Calculated properties

According to DFT-r2SCAN, tetragonal Cs2CaH4 in I4/mmm has a mean on site force constant (Cs) of 26 N/m, a mean on site force constant (Ca) of 93 N/m and a mean on site force constant (H) of 31 N/m.
According to DFT-r2SCAN, tetragonal Ag2BeSiS4 in I-4 has a mean on site force constant (Ag) of 47 N/m, a mean on site force constant (Be) of 120 N/m, a mean on site force constant (Si) of 291 N/m and a mean on site force constant (S) of 166 N/m.
According to r2SCAN+rVV10, orthorhombic BaMgMnTe3 in Cmcm has a mean on site force constant (Ba) of 52 N/m, a mean on site force constant (Mg) of 40 N/m, a mean on site force constant (Mn) of 95 N/m and a mean on site force constant (Te) of 78 N/m.
According to DFT-r2SCAN, orthorhombic Hf2N2S in Immm has a mean on site force constant (Hf) of 301 N/m, a mean on site force constant (N) of 274 N/m and a mean on site force constant (S) of 117 N/m.
At the DFT-r2SCAN level, orthorhombic La2HfSe5 in Pnma shows a mean on site force constant (La) of 101 N/m, a mean on site force constant (Hf) of 155 N/m and a mean on site force constant (Se) of 102 N/m.
At the r2SCAN+rVV10 level, tetragonal BeSnSb2 in I-42d shows a mean on site force constant (Be) of 107 N/m, a mean on site force constant (Sn) of 146 N/m and a mean on site force constant (Sb) of 141 N/m.
According to r2SCAN+U, orthorhombic MgFe2O4 in Cmcm has a mean on site force constant (Mg) of 118 N/m, a mean on site force constant (Fe) of 250 N/m and a mean on site force constant (O) of 189 N/m.
At the DFT-r2SCAN level, rhombohedral Ca2NAt in R-3m shows a mean on site force constant (Ca) of 90 N/m, a mean on site force constant (N) of 88 N/m and a mean on site force constant (At) of 65 N/m.
At the DFT-r2SCAN level, O3-type NaCrS2 in R-3m shows a mean on site force constant (Na) of 41 N/m, a mean on site force constant (Cr) of 183 N/m and a mean on site force constant (S) of 129 N/m.
According to DFT-r2SCAN, T-Mg3Mn2Al18 has a mean on site force constant (Mg) of 51 N/m, a mean on site force constant (Mn) of 149 N/m and a mean on site force constant (Al) of 105 N/m.
At the r2SCAN+U level, rhombohedral Zn2FeAl3O8 in R-3m shows a mean on site force constant (Zn) of 186 N/m, a mean on site force constant (Fe) of 304 N/m, a mean on site force constant (Al) of 314 N/m and a mean on site force constant (O) of 259 N/m.
At the r2SCAN+rVV10 level, cubic Cs3SbO3 in P2_13 shows a mean on site force constant (Cs) of 43 N/m, a mean on site force constant (Sb) of 403 N/m and a mean on site force constant (O) of 142 N/m.
According to DFT-r2SCAN, hexagonal Na3Ba2B6O12F in P6_3/m has a mean on site force constant (Na) of 58 N/m, a mean on site force constant (Ba) of 98 N/m, a mean on site force constant (B) of 653 N/m, a mean on site force constant (O) of 388 N/m and a mean on site force constant (F) of 61 N/m.
At the DFT-r2SCAN level, tetragonal KSb4F13 in I-4 shows a mean on site force constant (K) of 33 N/m, a mean on site force constant (Sb) of 324 N/m and a mean on site force constant (F) of 110 N/m.
According to r2SCAN+rVV10, tetragonal ordered Cd0.5Zn0.5Se in P-4m2 has a mean on site force constant (Cd) of 97 N/m, a mean on site force constant (Zn) of 93 N/m and a mean on site force constant (Se) of 130 N/m.
At the DFT-r2SCAN level, monoclinic MgSO4·H2O in C2/c shows a mean on site force constant (Mg) of 171 N/m, a mean on site force constant (H) of 251 N/m, a mean on site force constant (S) of 1285 N/m and a mean on site force constant (O) of 420 N/m.